## BaSrMgReO6 (F-43m)
LDA results
near-Fermi-level density of states (DOS, window half-width ≈ 0.2 eV): 0.502 states/eV per atom
maximum atom-resolved spin moment: 0.000 μB

## Al8CuPtIr2 (C222)
RPBE results
remark: doubtful: the average over energy may be far from the value at the Fermi level itself, and can even change the other way
near-Fermi-level density of states (DOS, window half-width ≈ 0.4 eV): 0.425 states/eV per atom

## Ni3K2Si5O14 (P-1)
r2SCAN results
maximum atom-resolved spin moment: 1.690 μB

## CoV2ErH6 (Amm2)
PET-OMat-S (machine-learned potential) results
remark: not the ground state; without LO-TO splitting
highest Γ-point phonon frequency: 2014 cm-1

## VRuBi2O6 (P4/mmm)
SevenNet-l3i5 (machine-learned potential) results
volume: 12 Å³ per atom

## VGaY2O7 (Cm), -2.25% strain along [010], no Poisson relaxation
PBEsol results
remark: doubtful
conduction-band effective mass: 3.59 m_0

## TaPt6GeSi (P-6)
r2SCAN results
remark: doubtful: it includes the strain energy of another functional's geometry
E_f: -0.4 eV/atom

## SnZrSe4, 2D sheet, +0.8% equibiaxial in-plane strain
PET-MAD-S 1.6 (machine-learned potential) results
E_strain: 1.281 meV atom⁻¹
mean in-plane stress (σxx + σyy)/2 (negative in compression): 0.595 N/m